Compound  Space group  Functional  E_form [eV/atom]
tetragonal MgZnS2  P4/mmm  r2SCAN+D4  -1.24
orthorhombic Sr4SbCl5  Immm  PET-OMat-S (machine-learned potential)  -2.24
CuAgB2Se4  P-1  HSE06  -0.12
rhombohedral RbIF6  R-3m  PBEsol  -2.02